Simulation summary

## lead hafnium titanium oxide (Pb2HfTiO6) in P4/mmm, at a pressure of 20 GPa
PBE results
computed band gap: 1.5 eV